LAK on r²SCAN geometries predicts that an O atom (bonded to 1 In, 1 Ga and 1 Zn; 3.33 Å from the defect) at an O vacancy (charge +2; the missing O was bonded to 2 In and 1 Ga; nearest metals Ga at 2.0 Å, In at 2.4 Å, Zn at 2.8 Å, Ga at 2.8 Å and In at 2.8 Å) in a-InGaZnO4 at a low density of 4.75 g/cm³ (remark: such values missed their lab check; a learned potential made the glass; includes a lasting rearrangement of the glass) has a ¹⁷O QCC (C_Q) of 4.24 MHz.